DFT results

## CaMg9Co2 in P6/mmm, +0.8% uniaxial strain along [1-100]
DFT (PBE) results
average DOS within approximately ±0.4 eV of the Fermi level: 0.769 states/eV per atom
energy relative to the unstrained structure: 0.357 meV per atom
uniaxial stress (tension positive): 0.231 GPa

## tetragonal AlPt3 in No. 127
DFT (PBEsol) results
average DOS within approximately ±0.4 eV of the Fermi level: 0.528 states/eV per atom